DFT results

## Re6GaIr (space group P4/mmm), 1 + 1 superlattice
r2SCAN results
volume: 14.6 Å³/atom

## CsSnIClBr (space group Pmmm), 1 + 1 superlattice
MS2 results
formation energy: -1.29 eV/atom

## Cd2Hg2S2TeSe (space group Pm), 2 + 2 superlattice
PBE results
density: 6.244 g/cm³
mean distance to the nearest neighbour: 2.640 Å
lattice constant a: 8.787 Å
lattice constant b: 4.379 Å
lattice constant c: 12.39 Å
β of the conventional cell: 90.22 °

## InGaSSe, 2D sheet, 2L, θ = 180°, S atop Se
vdW-DF2 results
remark: doubtful
electron affinity: 4.36 eV

## AgCuPdSn (space group Pmn21)
rSCAN results
calculated band gap: 0.00 eV

## InGaSeTe, 2D sheet, 2L, θ = 180°, Se atop Te
LAK results
remark: doubtful
electron affinity: 4.13 eV

## Al2SbAs (space group Pca21), superlattice with a 2 + 2 repeat
PET-OMat-S (machine-learned potential) results
shear modulus (Hill average): 32.42 GPa
Young's modulus (Hill average): 81.82 GPa
Poisson's ratio (Hill average): 0.262
Vickers hardness (empirical estimate): 4.896 GPa
longitudinal speed of sound in a polycrystal: 5.072 km/s
transverse speed of sound in a polycrystal: 2.881 km/s

## PdRuCo8 (space group P2/c), 2 + 2 superlattice
optB86b-vdW results
density of states within about 0.4 eV of the Fermi level: 1.389 states/eV per atom
spin polarisation near the Fermi level: -29.35 %
largest spin moment on one atom: 1.597 μB